MnSn$_4$ (Fmmm); LDA; N(E) within ~0.4 eV of E$_F$: 0.677 states/eV per atom; largest local spin magnetic moment μ$_{spin}$: 2.135 Bohr magnetons
delta-MoN (P6$_3$mc), Mn substituting for Mo (site 1 of 2), sublattice concentration 1/16; r2SCAN; N(E) within ~0.4 eV of E$_F$: 0.381 states/eV per atom
Ba$_2$AuGa$_3$Ge$_4$ (P-4m2); PBEsol; N(E) within ~0.4 eV of E$_F$: 0.337 states/eV per atom
LuPdSn (P31m), neutral vacancy on the Pd sublattice (next to 3 Lu and 6 Sn), supercell of 27 atoms; HSE03; N(E) within ~0.4 eV of E$_F$: 0.357 states/eV per atom
Sc$_4$Ge$_3$ (I-43d), In substituting for Ge, sublattice concentration 1/12; PBEsol (remark: doubtful: the average over energy may be far from the value at the Fermi level itself, and can even change the other way); N(E) within ~0.4 eV of E$_F$: 0.497 states/eV per atom
SrRh4Ga6 (P-6m2), neutral Ga vacancy (5-fold site), 33-atom cell; HSE06; N(E) within ~0.4 eV of E$_F$: 0.347 states/eV per atom
Mg$_4$La$_2$PtPd (Amm2), Lu substituting for La (next to 10 Mg and 3 Pd), sublattice concentration 1/6; HISS; N(E) within ~0.4 eV of E$_F$: 0.441 states/eV per atom
rhombohedral Mn$_5$Al$_8$, Ru substituting for Al (next to 8 Al and 3 Mn), sublattice concentration 1/16; PBEsol (remark: doubtful); N(E) within ~0.4 eV of E$_F$: 0.673 states/eV per atom; DOS spin polarization near E$_F$: -7.10 %; net magnetic moment of the simulation cell (spin only): 5.404 Bohr magnetons; largest local spin magnetic moment μ$_{spin}$: 1.882 Bohr magnetons